DFT results

At the DFT (r2SCAN) level, Hf<sub>4</sub>C<sub>3</sub> [#12] shows a root-mean-square Fermi velocity of 4.90 10⁵ m/s.
At the DFT (r2SCAN) level, Ag<sub>3</sub>Al [#146] shows a root-mean-square Fermi velocity of 7.11 10⁵ m/s, a plasma frequency along a of 3.53 eV, a plasma frequency along b of 3.53 eV and a plasma frequency along c of 3.52 eV.
At the DFT (r2SCAN) level, SrNi<sub>3</sub>Ge<sub>2</sub> [#194] shows a root-mean-square Fermi velocity of 5.86 10⁵ m/s, a plasma frequency along a of 5.89 eV, a plasma frequency along b of 5.89 eV and a plasma frequency along c of 1.16 eV.
At the DFT (r2SCAN) level, InZr4N3 [P63/mmc] shows a root-mean-square Fermi velocity of 3.63 10⁵ m/s, a plasma frequency along a of 2.41 eV, a plasma frequency along b of 2.41 eV and a plasma frequency along c of 2.56 eV.
According to DFT (r2SCAN), In<sub>3</sub>Se<sub>2</sub> [#166] has a root-mean-square Fermi velocity of 7.64 10⁵ m/s, a plasma frequency along a of 3.66 eV, a plasma frequency along b of 3.66 eV and a plasma frequency along c of 3.51 eV.
At the DFT (r2SCAN) level, Sr3Ge4O12 [Im-3m] shows a root-mean-square Fermi velocity of 2.37 10⁵ m/s, a plasma frequency along a of 2.04 eV, a plasma frequency along b of 2.04 eV and a plasma frequency along c of 2.04 eV.
At the DFT (r2SCAN) level, LiHfSe<sub>2</sub> [#164] shows a root-mean-square Fermi velocity of 6.37 10⁵ m/s, a plasma frequency along a of 5.09 eV, a plasma frequency along b of 5.09 eV and a plasma frequency along c of 1.76 eV.
According to DFT (r2SCAN), ZrRuSi [P-62m] has a root-mean-square Fermi velocity of 4.91 10⁵ m/s, a plasma frequency along a of 2.12 eV, a plasma frequency along b of 2.12 eV and a plasma frequency along c of 6.36 eV.
According to DFT (r2SCAN), Sc2ZnN [Cmcm] has a root-mean-square Fermi velocity of 3.26 10⁵ m/s, a plasma frequency along a of 4.28 eV, a plasma frequency along b of 1.35 eV and a plasma frequency along c of 2.18 eV.
According to DFT (r2SCAN), Pt<sub>3</sub>Au [#221] has a root-mean-square Fermi velocity of 5.58 10⁵ m/s.
According to DFT (r2SCAN), Sr<sub>2</sub>CoAl<sub>8</sub> [#123] has a root-mean-square Fermi velocity of 6.17 10⁵ m/s, a plasma frequency along a of 4.69 eV, a plasma frequency along b of 4.69 eV and a plasma frequency along c of 2.31 eV.
At the DFT (r2SCAN) level, NbTe<sub>3</sub> [#63] shows a root-mean-square Fermi velocity of 4.74 10⁵ m/s and a mean plasma frequency within the layers in r2SCAN of 3.65 eV.